DFT results

| Compound | Space group | Case | Theory | Remark | Result |
|---|---|---|---|---|---|
| Ir2CoMoTi2Si3 | No. 38 | - | r²SCAN | - | density 9.620 g cm⁻³; mean NN distance 2.429 Å; a 3.745 Å; unit-cell edge length b 10.65 Å; c-axis lattice parameter 6.226 Å; mean nearest-neighbour (NN) distance of cobalt for a coordination number of 12 2.664 Å |
| Ga2Se5 | No. 12 | sheet, 2 layers | HSE06+D3 | - | ionization potential 5.89 eV |
| VNbS5 | No. 11 | sheet, 1 layer | vdW-DF2 | - | near-Fermi-level density of states (DOS, window half-width ≈ 0.2 eV) 0.404 states/eV per atom |
| AgBa8As5 | No. 82 | point defect Va(Ba)^{×} (site 2 of 2), 28-atom cell, from the pure elements | vdW-DF-C09 | doubtful: it includes the strain energy of another functional's geometry | formation enthalpy 2.92 eV |
| MgMoN2 | P63/mmc | (11-20) surface, 5.8 Å film | r²SCAN | - | workfunction 3.34 eV |
| L12 titanium trialuminide | No. 221 | point defect Zr(Ti), 1 in 8 | AM05 | - | near-Fermi-level density of states (DOS, window half-width ≈ 0.4 eV) 0.545 states/eV per atom |
| CuTiZr | No. 129 | (100) surface, 6.1 Å film | HISS | - | theoretical energy band gap 0.00 eV |
| SnNiCoSb | No. 51 | - | AM05 | doubtful: it includes the strain energy of another functional's geometry | enthalpy of formation -0.24 eV atom⁻¹ |
| A15 IrNb3 | - | point defect Na(Nb), 1 in 24 | HSE06 | doubtful | ΔE_sub 3.63 eV |
| Bi2Mg2Sr | No. 12 | (100) surface, 9.8 Å film | r²SCAN | - | workfunction 4.00 eV |
| Hf4SiP | No. 124 | (101) surface, 8.1 Å film | HSE06 | doubtful: it includes the strain energy of another functional's geometry | surface energy σ 2.24 J m⁻² |
| Bi2O2BrI | - | sheet | SOGGA | doubtful | ionization potential 6.38 eV |